GGA-PBEsol run on isolated B adatom on Ti(0001) (remark: the program warned about an electronic state) finished: nearest Ti neighbor distance in the transition-state geometry of the most favorable hop = 2.08 Å, Δz from the clean surface's topmost atom, at the saddle point of the hop with the lowest activation energy = 1.13 Å, unsigned Hirshfeld spin moment of the adatom in the transition state for the easiest hop = 0.01 μ_B